Simulation summary

r²SCAN predicts that Ta2ScYO8 (P2) has a formation energy from the elements of -3.54 eV atom⁻¹.
LDA predicts that phosphorus replacing carbon in Mo3TiC2N2 (P-3m1) (25% P) has an a-axis length of 2.877 Å, a lattice constant c of 11.37 Å, an average bond length at the dopant site (6 nearest neighbors) of 2.417 Å and a change in cell volume per atom of 4.489 %.
PBEsol predicts that Mo2LiNaO6 (R32) has a calculated band gap of 0.00 eV.
RPBE gives AlSc2GaO6 (R3) (remark: doubtful) an electron band mass of 0.82 m₀.
SCAN predicts that PtSrSi (P213) has a DOS near E_F (about ±0.4 eV) of 0.232 states/eV per atom.
PET-OMAD-S (machine-learned potential) predicts that AlGaIn2Sb3As (Cm) has a formation energy from the elements of -0.10 eV atom⁻¹.
PBEsol gives Ge substituting for Si in orthorhombic PtSi (Pnma) (6.25% Ge) an a-axis length of 5.590 Å, a b-axis length of 3.614 Å, a lattice constant c of 5.928 Å, an average bond length at the dopant site (8 nearest neighbors) of 2.653 Å and a change in cell volume per atom of 0.556 %.
PET-OMAD-S (machine-learned potential) predicts that InAgI2 (I4/mcm) has a formation energy from the elements of -0.42 eV atom⁻¹.
rev-vdW-DF2 predicts that Mn2P2As3BrCl2 (Cm) has a DOS near E_F (about ±0.4 eV) of 0.243 states/eV per atom, a spin polarization near E_F of 12.10 %, a max. atomic spin moment m_s of 3.977 Bohr magnetons and an alloy formation enthalpy from the P31m parent compounds Mn2P2As3Cl3 and Mn2P2As3Br3 of 0.803 meV/atom.
PBEsol predicts that zinc replacing cobalt in B20 CoSi (P213) (1 in 16) has an energy of substitution of 2.70 eV.
PBEsol predicts that a neutral iron self-interstitial in C16 FeZr2 (24-atom cell) has a DOS near E_F (about ±0.4 eV) of 1.036 states/eV per atom.
PBE gives TiWO4 (P21/c) a shortest interatomic contact of 1.984 Å.
LDA gives the (100) surface of LaNi2Ge2 (I4/mmm) (8.3 Å film) a vacuum work function of 4.13 eV.
PBE+D3(BJ) predicts that a neutral S vacancy (site 4 of 4) in PtSSe (P3m1) (36-atom cell) has an average nearest-neighbor outward relaxation at the defect site of -0.015 Å and a maximum host-atom displacement of 0.119 Å.
r²SCAN predicts that Ta3Na4SbO12 (P-1) has an atomic volume of 11.6 Å³/atom.
PBEsol gives mitrofanovite Pt3Te4(10-11) surface (3.4 Å film) a DOS near E_F (about ±0.2 eV) of 0.308 states/eV per atom.
LDA predicts that AuNi2Ir(110) surface (Pmmm) (8.7 Å film) has a magnetic moment per atom of 0.21 μB per atom.
rSCAN predicts that LiNaSiH6(110) surface (F-43m) (5.0 Å film) has an ionization potential of 5.22 eV.
MACE-MPA-0 (machine-learned potential) gives a neutral vacant zinc site (site 2 of 3) in Zn5MgO6 (R3) (24-atom cell, from the pure elements) an E_form of 4.79 eV.
PBEsol gives rock salt InN(001) surface (7.0 Å film) an average nearest-neighbour interatomic distance of 2.302 Å, a vertical distance between the film's topmost and bottommost nuclei of 4.613 Å and a shortest interatomic contact of 2.298 Å.
PBE+D3(BJ) predicts that a two-dimensional crystal of YCl3 (C2/m) (1 layer) has a direction-averaged hole mass m_h (harmonic mean) of 1.604 m₀.
PET-OMat-S+D3(BJ) (machine-learned potential) gives GaNbC2 (P63mc) an atomic volume of 13.5 Å³/atom.
PBE predicts that a neutral C-on-N antisite in CaCN2 (R-3m) (32-atom cell) has a max. atomic spin moment m_s of 0.262 Bohr magnetons.
PBEsol gives CoFeB2(010) surface (Pmc21) (3.9 Å film) a vacuum work function of 4.72 eV.
SCAN gives cubic AlP(110) surface (5.8 Å film) an E_vac − E_CBM of 5.23 eV.
PBEsol gives WTa2Si6 (C222) a DOS near E_F (about ±0.2 eV) of 0.288 states/eV per atom.
PBEsol gives SnSiGe2 (P3m1) an a-axis length of 4.115 Å and a lattice constant c of 13.59 Å.
PBEsol predicts that Bi2Ca(001) surface (Cmcm) (9.0 Å film) has a vacuum work function of 3.61 eV.
PBE+U predicts that AlZnScO4 (R3m) has a calculated band gap of 3.59 eV.
PBE+D3(BJ) predicts that VHfSe4 (C2/m) has an atomic volume of 21.6 Å³/atom.
PBEsol gives NbTaC2 (C2/m) a shortest interatomic contact of 2.199 Å.
optB88-vdW gives SnO2(0001) surface (P3221) (8.5 Å film) a γ_surf of 0.95 J m-2.